First-principles data

## ZnLaRu$_{2}$Ge$_{2}$ (zinc lanthanum ruthenium germanide) [P4mm], with the lattice vectors of MgLaRu$_{2}$Ge$_{2}$
GGA-PBEsol results
density of states within about 0.2 eV of the Fermi energy: 0.424 states/eV per atom
orientationally averaged unscreened plasma frequency: 2.811 eV
bare in-plane plasma frequency ω$_{p}$,ab: 2.882 eV
ħω_p,c: 2.664 eV
directionally averaged resistivity–mean free path product: 24.80 10⁻¹⁶ Ω m²
ρλ perpendicular to the c-axis: 22.61 10⁻¹⁶ Ω m²

## PdCu$_{4}$Sb (palladium copper antimonide) [F$\bar{4}$3m]
r2SCAN+rVV10 results
density of states within about 0.2 eV of the Fermi energy: 0.383 states/eV per atom

## V$_{3}$Mo$_{3}$Au$_{2}$ intermetallic [R32], with the lattice vectors of V$_{3}$Mo$_{3}$Ni$_{2}$
GGA-PBEsol results
density of states within about 0.2 eV of the Fermi energy: 1.208 states/eV per atom

## ordered Ga$_{2}$Se$_{0.5}$Te$_{2.5}$ [R$\bar{3}$m]
r2SCAN+rVV10 results
density of states within about 0.2 eV of the Fermi energy: 0.408 states/eV per atom

## Cu$_{5}$InGe (copper indium germanide) [P4/mmm]
mBEEF results
density of states within about 0.2 eV of the Fermi energy: 0.327 states/eV per atom

## D1a MoNi$_{4}$
LDA (VWN) results
density of states within about 0.2 eV of the Fermi energy: 1.027 states/eV per atom

## SnPt$_{3}$Ge$_{2}$ (tin platinum germanide) [P6/mmm]
HSE results
remark: doubtful
density of states within about 0.2 eV of the Fermi energy: 0.300 states/eV per atom

## NaGaTe₂ [P3̄m1, no. 164]
GGA-PBEsol results
density of states within about 0.2 eV of the Fermi energy: 0.266 states/eV per atom
avg. Fermi velocity v$_{F}$: 4.322 10⁵ m/s